Computed values

Lu2NS (R3m) by r²SCAN+SOC -> atomic volume 16.3 Å3/atom
NaLi2Nb3O6 (Cm) by DFT-HSE06 -> atomic volume 10.1 Å3/atom